First-principles data

V$_2$WTa$_2$C$_5$ in R3m, #160
functional: r2SCAN meta-GGA
density of states within about 0.4 eV of the Fermi level: 0.458 states/eV per atom